Computed values

CH3C(C)CCH2* dissociation into CH3CC* and CH2C* on Ru(0001)
functional: harmonic transition-state theory on rev-vdW-DF2
remark: this method missed its lab check on barriers
log10 of the rate constant of the forward reaction in s⁻¹ at 200 °C: 4.2
log10 of the rate constant of the forward reaction in s⁻¹ at 300 °C: 5.8
log10 of the rate constant of the forward reaction in s⁻¹ at 400 °C: 7.0
log10 of the reverse rate constant in s⁻¹ at 300 °C, per site at unit coverages: 3.1

dissociation of adsorbed cyclo[CH(SiI)CHCHCHCH] into adsorbed Cp and SiI on the Si-terminated (112) surface of tetragonal MoSi2
functional: harmonic transition-state theory on optB88-vdW//rev-vdW-DF2
remark: the same calculation in rev-vdW-DF2 missed its lab check on barriers
log10 of the rate constant of the forward reaction in s⁻¹ at 200 °C: 4.5
log10 of the rate constant of the forward reaction in s⁻¹ at 300 °C: 6.0
log10 of the rate constant of the forward reaction in s⁻¹ at 400 °C: 7.1

the reaction Mo(CH3)I3* → MoI3* + CH3* on Mo(110)
functional: harmonic transition-state theory on optB88-vdW//rev-vdW-DF2
remark: the same calculation in rev-vdW-DF2 missed its lab check on barriers; DFT didn't follow the whole path; the saddle is mainly another motion than the bond's breaking; further bonds break past the saddle
log10 of the rate constant of the forward reaction in s⁻¹ at 200 °C: 6.9
log10 of the rate constant of the forward reaction in s⁻¹ at 300 °C: 7.8
log10 of the rate constant of the forward reaction in s⁻¹ at 400 °C: 8.5

dissociation of adsorbed SiH3Cl into SiH3* and Cl* on Si-terminated Mo3Si(110)
functional: harmonic transition-state theory on rev-vdW-DF2
remark: this method missed its lab check on barriers
log10 of the rate constant of the forward reaction in s⁻¹ at 200 °C: 10.4
log10 of the rate constant of the forward reaction in s⁻¹ at 300 °C: 10.8
log10 of the rate constant of the forward reaction in s⁻¹ at 400 °C: 11.0
log10 of the reverse rate constant in s⁻¹ at 300 °C, per site at unit coverages: 11.0
log10 of the reactive sticking coefficient at 300 °C: 0.0

surface dissociation step CH3CHO* + * → CH3CO* + H* on Al/Rh-terminated RhAl(110)
functional: harmonic transition-state theory on RPBE//rev-vdW-DF2
log10 of the rate constant of the forward reaction in s⁻¹ at 200 °C: 10.7
log10 of the rate constant of the forward reaction in s⁻¹ at 300 °C: 11.2
log10 of the rate constant of the forward reaction in s⁻¹ at 400 °C: 11.6
log10 of the reverse rate constant in s⁻¹ at 300 °C, per site at unit coverages: 4.0
log10 of the reactive sticking coefficient at 300 °C: -6.5

*CH3NC(CH3)NC + *O → *CH2NC(CH3)NC + *OH on Rh(111)
functional: harmonic transition-state theory on rev-vdW-DF2
remark: this method missed its lab check on barriers
log10 k_fwd (s⁻¹ per site, unit coverages) at 200 °C: 0.1
log10 k_fwd (s⁻¹ per site, unit coverages) at 300 °C: 2.3
log10 k_fwd (s⁻¹ per site, unit coverages) at 400 °C: 3.8
log10 of the reverse rate constant in s⁻¹ at 300 °C, per site at unit coverages: 3.0

the reaction Mo(NH3)F3* → Mo(NH2)(HF)F2* on Mo/N-terminated β-Mo2N(001)
functional: harmonic transition-state theory on r2SCAN+rVV10//rev-vdW-DF2
remark: the same calculation in rev-vdW-DF2 missed its lab check on barriers
log10 of the rate constant of the forward reaction in s⁻¹ at 200 °C: 0.6
log10 of the rate constant of the forward reaction in s⁻¹ at 300 °C: 2.6
log10 of the rate constant of the forward reaction in s⁻¹ at 400 °C: 3.9
common logarithm of the rate constant of the back reaction in s⁻¹ at 300 °C: 11.6

reaction Ni(iPr-dad)2* → Ni(CH3CH(CH3)NCHCHNC(CH3)CH3)(iPr-dad)* + H* on Al/Ni-terminated NiAl(110) precovered with 12.2 Al per nm², 1.64 nm² cell, iPr-dad: 1,4-diisopropyl-1,4-diazabutadiene
functional: harmonic transition-state theory on RPBE//rev-vdW-DF2
remark: may be too fast, as any rise to the separated fragments isn't counted; the reactant is unbound in this method, so this means little
log10 of the rate constant of the forward reaction in s⁻¹ at 200 °C: 4.4
log10 of the rate constant of the forward reaction in s⁻¹ at 300 °C: 5.8
log10 of the rate constant of the forward reaction in s⁻¹ at 400 °C: 6.8

SiH3Cl* → SiH3* + Cl* on the Si-terminated tetragonal WSi2(112) surface
functional: harmonic transition-state theory on r2SCAN+rVV10//rev-vdW-DF2
remark: the same calculation in rev-vdW-DF2 missed its lab check on barriers
log10 of the rate constant of the forward reaction in s⁻¹ at 200 °C: 8.1
log10 of the rate constant of the forward reaction in s⁻¹ at 300 °C: 8.7
log10 of the rate constant of the forward reaction in s⁻¹ at 400 °C: 9.0
log10 of the reverse rate constant in s⁻¹ at 300 °C, per site at unit coverages: -3.6
log10 of the reactive sticking coefficient at 300 °C: -3.5

reaction Ta((CH3)3CN)(N(CH3)2)3(NH3)* → Ta((CH3)3CN)(N(CH3)2)3* + NH3* on N-terminated ε-TaN(10-11)
functional: harmonic transition-state theory on rev-vdW-DF2
remark: this method missed its lab check on barriers
log10 of the rate constant of the forward reaction in s⁻¹ at 200 °C: 10.4
log10 of the rate constant of the forward reaction in s⁻¹ at 300 °C: 11.0
log10 of the rate constant of the forward reaction in s⁻¹ at 400 °C: 11.4
log10 of the reverse rate constant in s⁻¹ at 300 °C, per site at unit coverages: -4.0

the reaction CCC* → C2* + C* on Al-terminated Al3Ta(110)
functional: harmonic transition-state theory on RPBE//rev-vdW-DF2
remark: the surface itself rearranges
log10 of the rate constant of the forward reaction in s⁻¹ at 200 °C: -19.0
log10 of the rate constant of the forward reaction in s⁻¹ at 300 °C: -13.3
log10 of the rate constant of the forward reaction in s⁻¹ at 400 °C: -9.4
log10 of the reverse rate constant in s⁻¹ at 300 °C, per site at unit coverages: 4.7

adsorbed TaCl5 + adsorbed Si → adsorbed TaCl4 + adsorbed SiCl on Si-terminated TaSi2(10-12)
functional: harmonic transition-state theory on r2SCAN+rVV10//rev-vdW-DF2
remark: the same calculation in rev-vdW-DF2 missed its lab check on barriers; the barrier may be far too high, as the path may not begin at the reactant's lowest pose
log10 k_fwd (s⁻¹ per site, unit coverages) at 200 °C: 1.6
log10 k_fwd (s⁻¹ per site, unit coverages) at 300 °C: 3.7
log10 k_fwd (s⁻¹ per site, unit coverages) at 400 °C: 5.2
log10 of the reverse rate constant in s⁻¹ at 300 °C, per site at unit coverages: -0.8

reaction AlCpI* → AlI* + (Cp)* on Al/Ir-terminated IrAl(110)
functional: harmonic transition-state theory on optB88-vdW//rev-vdW-DF2
remark: the same calculation in rev-vdW-DF2 missed its lab check on barriers; DFT didn't follow the whole path
log10 of the rate constant of the forward reaction in s⁻¹ at 200 °C: 5.8
log10 of the rate constant of the forward reaction in s⁻¹ at 300 °C: 7.3
log10 of the rate constant of the forward reaction in s⁻¹ at 400 °C: 8.4
log10 of the reverse rate constant in s⁻¹ at 300 °C, per site at unit coverages: 7.8

AlH(acac)(a) → AlH(a) + acac(a) on cobalt(0001), acac: acetylacetonate
functional: harmonic transition-state theory on RPBE//rev-vdW-DF2
log10 of the rate constant of the forward reaction in s⁻¹ at 200 °C: -15.9
log10 of the rate constant of the forward reaction in s⁻¹ at 300 °C: -11.2
log10 of the rate constant of the forward reaction in s⁻¹ at 400 °C: -7.8
log10 of the reverse rate constant in s⁻¹ at 300 °C, per site at unit coverages: 9.6

O-transfer step from adsorbed CFO to the Ir(211) surface, CFO* → CF* + O*
functional: harmonic transition-state theory on RPBE//rev-vdW-DF2
log10 of the rate constant of the forward reaction in s⁻¹ at 200 °C: -8.2
log10 of the rate constant of the forward reaction in s⁻¹ at 300 °C: -4.6
log10 of the rate constant of the forward reaction in s⁻¹ at 400 °C: -2.1
log10 of the reverse rate constant in s⁻¹ at 300 °C, per site at unit coverages: -4.1

SiHI* → SiH* + I* step on the Si-terminated IrSi(011) slab (axes b < a < c)
functional: harmonic transition-state theory on optB88-vdW//rev-vdW-DF2
remark: the same calculation in rev-vdW-DF2 missed its lab check on barriers
log10 of the rate constant of the forward reaction in s⁻¹ at 200 °C: 8.3
log10 of the rate constant of the forward reaction in s⁻¹ at 300 °C: 9.1
log10 of the rate constant of the forward reaction in s⁻¹ at 400 °C: 9.6
log10 of the reverse rate constant in s⁻¹ at 300 °C, per site at unit coverages: 9.6

surface dissociation step CH2N* + * → CH2* + N* on Ni/Si-terminated NiSi(111)
functional: harmonic transition-state theory on optB88-vdW//rev-vdW-DF2
remark: the same calculation in rev-vdW-DF2 missed its lab check on barriers
log10 of the rate constant of the forward reaction in s⁻¹ at 200 °C: -1.5
log10 of the rate constant of the forward reaction in s⁻¹ at 300 °C: 1.2
log10 of the rate constant of the forward reaction in s⁻¹ at 400 °C: 3.1
log10 of the reverse rate constant in s⁻¹ at 300 °C, per site at unit coverages: -0.4

dissociation of adsorbed CH3CHC into CH2CHC* and H* on Al-terminated Al3Ti(110)
functional: harmonic transition-state theory on optB88-vdW//rev-vdW-DF2
remark: the same calculation in rev-vdW-DF2 missed its lab check on barriers
log10 of the rate constant of the forward reaction in s⁻¹ at 200 °C: 1.1
log10 of the rate constant of the forward reaction in s⁻¹ at 300 °C: 3.2
log10 of the rate constant of the forward reaction in s⁻¹ at 400 °C: 4.8
log10 of the reverse rate constant in s⁻¹ at 300 °C, per site at unit coverages: 5.4

the reaction CH3* → CH2* + H* on Cu(111)
functional: harmonic transition-state theory on r2SCAN+rVV10//rev-vdW-DF2
remark: the same calculation in rev-vdW-DF2 missed its lab check on barriers
log10 of the rate constant of the forward reaction in s⁻¹ at 200 °C: -0.8
log10 of the rate constant of the forward reaction in s⁻¹ at 300 °C: 1.5
log10 of the rate constant of the forward reaction in s⁻¹ at 400 °C: 3.2
log10 of the reverse rate constant in s⁻¹ at 300 °C, per site at unit coverages: 6.7

*CHCHCHCHCH + *O → *CHCHCCHCH + *OH on Ni(111)
functional: harmonic transition-state theory on RPBE//rev-vdW-DF2
log10 k_fwd (s⁻¹ per site, unit coverages) at 200 °C: 2.2
log10 k_fwd (s⁻¹ per site, unit coverages) at 300 °C: 4.2
log10 k_fwd (s⁻¹ per site, unit coverages) at 400 °C: 5.5
log10 of the reverse rate constant in s⁻¹ at 300 °C, per site at unit coverages: 3.9

reaction Al(CH3CH(CH2)CH3)2(EtCp)* → Al(CH3CH(CH2)CH3)2* + (EtCp)* on Al/Co-terminated CoAl(110)
functional: harmonic transition-state theory on optB88-vdW//rev-vdW-DF2
remark: the same calculation in rev-vdW-DF2 missed its lab check on barriers; the program warned about an electronic state
log10 of the rate constant of the forward reaction in s⁻¹ at 200 °C: 8.1
log10 of the rate constant of the forward reaction in s⁻¹ at 300 °C: 9.0
log10 of the rate constant of the forward reaction in s⁻¹ at 400 °C: 9.7

reaction Al(Me-amd)(CH3)* → Al(Me-amd)* + CH3* on Al-terminated θ-CuAl2(001), Me-amd: N,N'-dimethylacetamidinate
functional: harmonic transition-state theory on optB88-vdW//rev-vdW-DF2
remark: the same calculation in rev-vdW-DF2 missed its lab check on barriers; the barrier may be too low, as DFT didn't follow the whole path
log10 of the rate constant of the forward reaction in s⁻¹ at 200 °C: 1.3
log10 of the rate constant of the forward reaction in s⁻¹ at 300 °C: 3.8
log10 of the rate constant of the forward reaction in s⁻¹ at 400 °C: 5.6
log10 of the reverse rate constant in s⁻¹ at 300 °C, per site at unit coverages: 6.6

decomposition SiHI2* → SiI2* + H* over Ni-terminated δ-Ni2Si(100), indexed with b < a < c
functional: harmonic transition-state theory on rev-vdW-DF2
remark: this method missed its lab check on barriers
log10 of the rate constant of the forward reaction in s⁻¹ at 200 °C: 9.6
log10 of the rate constant of the forward reaction in s⁻¹ at 300 °C: 10.2
log10 of the rate constant of the forward reaction in s⁻¹ at 400 °C: 10.7

TiH(NH2)F* fragmentation step giving TiHF* + NH2* on a TiN(100) slab with an N/Ti mixed termination
functional: harmonic transition-state theory on rev-vdW-DF2
remark: this method missed its lab check on barriers
log10 of the rate constant of the forward reaction in s⁻¹ at 200 °C: -4.2
log10 of the rate constant of the forward reaction in s⁻¹ at 300 °C: -1.2
log10 of the rate constant of the forward reaction in s⁻¹ at 400 °C: 0.8
log10 of the reverse rate constant in s⁻¹ at 300 °C, per site at unit coverages: 10.7

SiClN(CH3)2* → N(CH3)2* + SiCl* on Si-terminated C54-TiSi2(111)
functional: harmonic transition-state theory on rev-vdW-DF2
remark: this method missed its lab check on barriers
log10 of the rate constant of the forward reaction in s⁻¹ at 200 °C: 6.9
log10 of the rate constant of the forward reaction in s⁻¹ at 300 °C: 7.9
log10 of the rate constant of the forward reaction in s⁻¹ at 400 °C: 8.6

dissociation of adsorbed CH2 into CH* and H* on Si-terminated NbSi2(10-12)
functional: harmonic transition-state theory on optB88-vdW//rev-vdW-DF2
remark: the same calculation in rev-vdW-DF2 missed its lab check on barriers
log10 of the rate constant of the forward reaction in s⁻¹ at 200 °C: 8.0
log10 of the rate constant of the forward reaction in s⁻¹ at 300 °C: 8.9
log10 of the rate constant of the forward reaction in s⁻¹ at 400 °C: 9.5
log10 of the reverse rate constant in s⁻¹ at 300 °C, per site at unit coverages: 6.8

the reaction Al(CH3CH(CH2)CH3)2* → Al(CH3CH(CH2)CH3)* + CH3CH(CH2)CH3* on Al/Sc-terminated Al3Sc(111)
functional: harmonic transition-state theory on optB88-vdW//rev-vdW-DF2
remark: the same calculation in rev-vdW-DF2 missed its lab check on barriers
log10 of the rate constant of the forward reaction in s⁻¹ at 200 °C: 4.6
log10 of the rate constant of the forward reaction in s⁻¹ at 300 °C: 6.1
log10 of the rate constant of the forward reaction in s⁻¹ at 400 °C: 7.1
log10 of the reverse rate constant in s⁻¹ at 300 °C, per site at unit coverages: 7.4

the reaction Si2H6* → SiH3SiH2* + H* on Si-terminated PtSi(011) (axes b < a < c)
functional: harmonic transition-state theory on optB88-vdW//rev-vdW-DF2
remark: the same calculation in rev-vdW-DF2 missed its lab check on barriers
log10 of the rate constant of the forward reaction in s⁻¹ at 200 °C: 9.0
log10 of the rate constant of the forward reaction in s⁻¹ at 300 °C: 9.5
log10 of the rate constant of the forward reaction in s⁻¹ at 400 °C: 9.8
log10 of the reverse rate constant in s⁻¹ at 300 °C, per site at unit coverages: -1.0
log10 of the reactive sticking coefficient at 300 °C: -1.8